First-principles data

r²SCAN+rVV10 predicts that PbSc2Te4 (C2/m) has a lattice thermal conductivity in its best direction at 300 K by the Boltzmann equation in r2SCAN of 1.68 W/(m K).
r2SCAN meta-GGA gives Zn5Te4Se (P3m1) a lattice thermal conductivity in its best direction at 300 K by the Boltzmann equation in r2SCAN of 9.93 W/(m K).